Compound  Case  Method  Remark  Result
the reaction Mo(PhEt)2* → Mo(cyclo[C(CHCH3)CHCHCHCHCH])(PhEt)* + H* on Mo(110) precovered with 0.6 PhEt per nm²  1.75 nm² cell, PhEt: ethylbenzene  r²SCAN+rVV10//rev-vdW-DF2  the same calculation in rev-vdW-DF2 missed its lab check on clean surfaces' barriers  reaction barrier measured from the adsorbed reactant 0.38 eV
the reaction H2O* → OH* + H* on Rh(111) precovered with 1.9 acac per nm²  1.57 nm² cell, acac: acetylacetonate  r²SCAN+rVV10//rev-vdW-DF2  the same calculation in rev-vdW-DF2 missed its lab check on clean surfaces' barriers; the slab's lower magnetic state isn't used  reaction barrier measured from the adsorbed reactant 1.08 eV; activation barrier for the back reaction starting from separately adsorbed products 0.92 eV
elementary step NH₂* + * → NH* + H* on Ir(100)  -  optB88-vdW//rev-vdW-DF2  the same calculation in rev-vdW-DF2 missed its lab check  reaction barrier measured from the adsorbed reactant 1.30 eV
reaction Ru(Me-amd)(CO)2* → Ru(Me-amd)(CO)* + CO* on Al/Ru-terminated RuAl(110)  Me-amd: N,N'-dimethylacetamidinate  RPBE//rev-vdW-DF2  an earlier saddle may be higher  reaction barrier measured from the adsorbed reactant 0.51 eV